DFT results

When CuGaCr$_4$S$_8$ (F$\bar{4}$3m) (-2% uniaxial strain along [111]) is calculated with PBE (remark: doubtful), the density of states within about 0.4 eV of the Fermi level is 0.117 states/eV per atom, the spin polarisation near the Fermi level is 39.50 % and the uniaxial stress, positive in tension is -2.417 GPa.
We ran PBE on ZrTiTa2Ir4Si4 (Pm) (-2% biaxial strain in the (001) plane) and found that its density of states within about 0.4 eV of the Fermi level is 0.504 states/eV per atom, its energy relative to the unstrained cell is 15.86 meV/atom and its mean in-plane stress, positive in tension is -8.430 GPa.